crystal & symmetry & case & theory & remark & result \\
\hline
Ag$_2$Co(SO$_4$)F$_3$ & P1, triclinic & start: HSE06 & spin-polarised G0W0@HSE06 (with r2SCAN+U's spin-orbit coupling added) & - & HSE06+G0W0 band gap with spin-orbit coupling 3.39 eV; conduction-band-edge exchange splitting ΔE$_{ex}$ (G₀W₀/HSE06 + SOC) 0.00 eV; separation between the CBM and the lowest empty d state in spin-orbit-corrected one-shot GW starting from HSE06 0.00 eV \\
In$_2$AsN & I$\bar{4}$2d, tetragonal & - & r2SCAN+rVV10 & - & ρ 6.35 g/cm^3; decomposition energy ΔE$_d$ (compound minus competing phases) 105 meV/atom; cohesive energy per atom 3.44 eV/atom; D(E$_F$) 0.00 per eV per atom \\
NaAlHfSe$_4$ & C2/m, monoclinic & - & hybrid DFT (HSE06) & - & calculated bandgap energy 1.56 eV \\
Cu$_2$VO$_3$ & P1, triclinic & - & r2SCAN+U & - & calculated E$_g$ (direct) 0.46 eV \\
HfTi$_{10}$MnB$_{24}$ & Cmmm, orthorhombic & (223) surface plane & DFT (r2SCAN) & - & surface energy γ 3.08 J/m² \\
Ho$_2$Mn$_2$Fe$_2$Si$_2$BC & C2/m, monoclinic & - & DFT (r2SCAN) & 4f moments left out & total magnetic moment per atom 0.00 Bohr magnetons per atom \\
Sr$_2$Sc$_2$O$_5$ & P2$_1$/c, monoclinic & - & DFT (r2SCAN) & - & ΔH$_f$ -3.47 eV/atom \\
B13As3 & P1 & - & derived from diffusion Monte Carlo on cohesion (with LDA's fixed nodes) and from the RPA on formation and cohesion (on r2SCAN's orbitals) & - & cohesive-energy deficit in the random-phase approximation (RPA) 0.40 eV/atom \\
ZnCoO$_2$ & Pna2$_1$, orthorhombic & - & hybrid DFT (HSE06) & - & mean altermagnetic spin-splitting energy calculated with the HSE06 hybrid functional 0.008 eV \\
GeIr$_2$O$_6$ & Pbcn, orthorhombic & - & DFT (r2SCAN) & - & calculated bandgap energy 0.00 eV \\
VCoSi & Pnma, orthorhombic & - & DFT (r2SCAN) & - & ΔH$_f$ -0.55 eV/atom \\
Fe$_3$Ge & P6$_3$/mmc, hexagonal & (10$\bar{1}$1) surface plane & DFT (r2SCAN) & - & surface energy γ 1.87 J/m² \\
Al$_3$C$_2$ & P$\bar{1}$, triclinic & no spin & DFT (r2SCAN) & - & ρ 2.88 g/cm^3; cohesive energy per atom 5.38 eV/atom; D(E$_F$) 0.065 per eV per atom \\
Ti$_4$FeCo & F$\bar{4}$3m, cubic & - & DFT (r2SCAN) & - & calculated bandgap energy 0.00 eV \\
SrZnSn5 & P1 & - & DFT (r2SCAN) & - & calculated E$_g$ (direct) 0.75 eV \\
Sc$_2$SbNSe$_3$ & P$\bar{3}$m1, trigonal & - & hybrid DFT (HSE06) & - & calculated E$_g$ (direct) 1.27 eV \\